DFT results

We ran r²SCAN+D3(BJ) on HISeTi in R3m and found that its hole mass (harmonic mean over directions) is 1.276 m_e.